Calculated properties

CdSiAs2 (I-42d, No. 122) was studied in r²SCAN (remark: a coarse k-mesh leaves it low), where its electronic permittivity equals 10.5. When CdSiAs2 (I-42d) is measured, the electronic permittivity is 11.6 (in the basal plane).